DFT results

At the DD-PBE0 on HSE06 geometries level, a Nb interstitial defect in diamond cubic Si (charge +2, spin 3/2, about Td symmetry, nucleus: Si with 4 Si at 2.35 to 2.36 Å, 6.1 Å from the atom with the most spin, mean of 24 alike) (remark: sensitive to the k-mesh) shows a local spin population from Voronoi analysis of 0.009 electrons. According to DD-PBE0 on HSE06 geometries, C-site O adjacent to C-site B in 4H-SiC (4H polytype, charge 0, spin 1/2, on the hexagonal site of C and the quasi-cubic site of C, about Cs symmetry, nucleus: Si with 4 C at 1.88 to 1.89 Å, 2.91 Å from the atom with the most spin) has a local spin population from Voronoi analysis of 0.030 electrons. According to PBEsol on HSE06 geometries, interstitial Hf in monoclinic HfO<sub>2</sub> in P2<sub>1</sub>/c (charge +3, spin 1/2, about C1 symmetry, nucleus: Hf with 7 O at 2.00 to 2.24 Å, 2.92 Å from the atom with the most spin) has a local spin population from Voronoi analysis of 0.041 electrons.